Calculated properties

NiAl(110) + 8.7 Cl/nm² (adsorbed on the bare surface), removal of one surface atom as AlCl3(g), lateral cell area of 0.92 nm² by rev-vdW-DF2//r²SCAN+rVV10 (remark: not checked against measurements; an upper bound) -> lowest removal energy found among the sites, with any ligands supplied by the surface 2.66 eV
H adsorbed on clean Si(111)-2×2 (adatom and rest-atom structure), 11.7 atoms/nm², removal of one surface atom as SiH2(g), lateral cell area of 1.53 nm² by r²SCAN+rVV10 (remark: not checked against measurements; a rebuilt layer, which a real surface needn't reach; an upper bound) -> lowest removal energy found among the sites, with any ligands supplied by the surface 3.02 eV
initially bare amorphous InGaZnO4, after adsorbing 6.0 HF per nm², removal of one surface atom as ZnF2(g), 1.16 nm² cell by HSE06//r²SCAN+rVV10 (remark: not checked against measurements; a rebuilt layer, which a real surface needn't reach; an upper bound; one patch of a glass that a learned potential made) -> lowest removal energy found among the sites, with any ligands supplied by the surface 3.81 eV
TiN(100) + 2.8 Br/nm² (adsorbed on the bare surface), removal of one surface atom as TiBr(g), lateral cell area of 0.71 nm² by RPBE//r²SCAN+rVV10 (remark: not checked against measurements; an upper bound) -> lowest removal energy found among the sites, with any ligands supplied by the surface 6.73 eV
initially adsorbate-free monoclinic ZrO₂(-111) after uptake of 6.8 HF per nm², removal of one surface atom as ZrF4(g), lateral cell area of 1.33 nm² by rev-vdW-DF2//r²SCAN+rVV10 (remark: not checked against measurements; a rebuilt layer, which a real surface needn't reach; an upper bound) -> lowest removal energy found among the sites, with any ligands supplied by the surface 5.92 eV
Si0.5Ge0.5(100)-(2×1), with one H on each dimer atom, after adsorbing 6.5 O per nm², removal of one surface atom as SiO(g), 1.23 nm² cell by HSE06//r²SCAN+rVV10 (remark: not checked against measurements; a rebuilt layer, which a real surface needn't reach; an upper bound; one random arrangement of the alloy) -> lowest removal energy found among the sites, with any ligands supplied by the surface 3.89 eV
initially bare bixbyite Y2O3(111), after adsorbing 4.6 HF per nm², removal of one surface atom as H2O(g), 1.94 nm² cell by HSE06//r²SCAN+rVV10 (remark: not checked against measurements; a rebuilt layer, which a real surface needn't reach; an upper bound) -> lowest removal energy found among the sites, with any ligands supplied by the surface 1.53 eV
initially bare Mo(110), after adsorbing 1.2 N per nm², removal of one surface atom as Mo(g), 0.84 nm² cell by RPBE//r²SCAN+rVV10 (remark: not checked against measurements; an upper bound) -> lowest removal energy found among the sites, with any ligands supplied by the surface 6.93 eV